Computed values

Compound, Space group, Case, Theory, Distance of the germanium atom from its nominal lattice position [angstrom]
wurtzite BeO, -, "beryllium-site germanium (Ge_Be), q = +2", r²SCAN, 0.03
4H-SiC, -, "silicon-site germanium (Ge_Si), 4H, hex. Si lattice site, uncharged", r²SCAN, 0.00
B3 AlAs, -, "arsenic-site germanium (Ge_As), q = -1", r²SCAN, 0.00
ZnInGaO4, R3m, "zinc-site germanium (Ge_Zn), ordered model, q = +2", r²SCAN, 0.02
zinc-blende AlSb, -, "aluminum-site germanium (Ge_Al), q = +1", r²SCAN, 0.01